DFT results

r2SCAN run on molybdenum(VI) oxide (R3c, no. 161) finished: principal EFG component Vzz at the Mo site = 5.15 ×10²¹ V/m², Mo-site field-gradient asymmetry parameter = 0.01, Mo NQCC (absolute value) = 2.74 MHz, highest NQR transition frequency for Mo = 0.822 MHz, principal EFG component Vzz at the O site = 3.25 ×10²¹ V/m², O-site field-gradient asymmetry parameter = 0.63
r2SCAN run on WC-type NbN (P-6m2) finished: principal EFG component Vzz at the Nb site = 0.33 ×10²¹ V/m², Nb-site field-gradient asymmetry parameter = 0.00, Nb NQCC (absolute value) = 2.54 MHz, highest NQR transition frequency for Nb = 0.423 MHz, principal EFG component Vzz at the N site = -0.22 ×10²¹ V/m², N-site field-gradient asymmetry parameter = 0.00
r2SCAN run on MgPdPt3 (P2_1/m, no. 11) finished: principal EFG component Vzz at the Mg site = -0.30 ×10²¹ V/m², Mg-site field-gradient asymmetry parameter = 0.45, Mg NQCC (absolute value) = 1.46 MHz, highest NQR transition frequency for Mg = 0.422 MHz, principal EFG component Vzz at the Pd site = 2.99 ×10²¹ V/m², Pd-site field-gradient asymmetry parameter = 0.42
r2SCAN run on scheelite-type lithium ytterbium fluoride finished: principal EFG component Vzz at the Li site = 0.108 ×10²¹ V/m², Li-site field-gradient asymmetry parameter = 0.00, Li NQCC (absolute value) = 0.104 MHz, highest NQR transition frequency for Li = 0.052 MHz, principal EFG component Vzz at the F site = -3.61 ×10²¹ V/m², F-site field-gradient asymmetry parameter = 0.52